{"compound": "platinum oxide Pt₃O₈", "space_group": "R3̄", "method": "DFT-PBEsol", "DOS within ~0.4 eV of EF [states/eV per atom]": 0.633}
{"compound": "scandium antimonide Sc₂Sb", "space_group": "P4/nmm", "method": "DFT (LDA)", "DOS within ~0.4 eV of EF [states/eV per atom]": 0.900}